Computed values

We ran a photodiode's simulation (drift-diffusion, with HSE06's gap and AMSET on r²SCAN's bands) on rhombohedral Ra<sub>2</sub>Mg(BO<sub>3</sub>)<sub>2</sub> [#166] (remark: for evenly absorbed light, since the calculation absorbs none) and found that its photodiode f<sub>3dB</sub> is 0.706 GHz and its photodiode saturation current density is 349.0 A/cm².

When tetragonal BaGe<sub>2</sub>P<sub>2</sub> [#105] is calculated with a photodiode's simulation (drift-diffusion, with HSE06's gap and carriers and r²SCAN+rVV10's spectrum), the photodiode f<sub>3dB</sub> is 25.10 GHz, the bandwidth × quantum efficiency is 0.00 GHz and the photodiode saturation current density is 13553.1 A/cm².

We ran a photodiode's simulation (drift-diffusion, with HSE06's gap and AMSET on r²SCAN's bands) on hexagonal LaSeF [#194] and found that its photodiode f<sub>3dB</sub> is 1.59 GHz, its bandwidth × quantum efficiency is 1.59 GHz, its photodiode saturation current density is 142.1 A/cm² and its QE (λ = 193 nm) is 100 %.

When hexagonal LuAl<sub>3</sub>C<sub>3</sub> [#194] is calculated with a photodiode's simulation (drift-diffusion, with HSE06's gap and AMSET on r²SCAN's bands) (remark: for evenly absorbed light, since the calculation absorbs none), the photodiode f<sub>3dB</sub> is 4.97 GHz and the photodiode saturation current density is 4287.0 A/cm².

We ran a photodiode's simulation (drift-diffusion, with HSE06's gap and AMSET on r²SCAN's bands) on Pb2Ga2S5 [Pbca] and found that its photodiode f<sub>3dB</sub> is 1.42 GHz, its bandwidth × quantum efficiency is 1.42 GHz, its photodiode saturation current density is 255.1 A/cm² and its QE (λ = 355 nm) is 100 %.

When monoclinic Ba<sub>2</sub>LaAg<sub>5</sub>Se<sub>6</sub> [#12] is calculated with a photodiode's simulation (drift-diffusion, with HSE06's gap and AMSET on r²SCAN's bands), the photodiode f<sub>3dB</sub> is 0.91 GHz, the bandwidth × quantum efficiency is 0.91 GHz, the photodiode saturation current density is 79.8 A/cm² and the QE (λ = 355 nm) is 100 %.

When tetragonal AgCuHgSiS<sub>4</sub> [#82] is calculated with a photodiode's simulation (drift-diffusion, with HSE06's gap and carriers and r²SCAN's spectrum), the photodiode f<sub>3dB</sub> is 4.25 GHz, the bandwidth × quantum efficiency is 1.99 GHz and the photodiode saturation current density is 2132.0 A/cm².

We ran a photodiode's simulation (drift-diffusion, with HSE06's gap and AMSET on r²SCAN's bands) on defect chalcopyrite HgIn<sub>2</sub>Te<sub>4</sub> [#82] and found that its photodiode f<sub>3dB</sub> is 12.71 GHz, its bandwidth × quantum efficiency is 12.71 GHz, its photodiode saturation current density is 1084.2 A/cm² and its QE (λ = 670 nm) is 100 %.